Task: estimate the PBEsol result for ReO3-type WO₃ (remark: without LO-TO splitting).
Answer: highest Γ-point phonon frequency 582 cm-1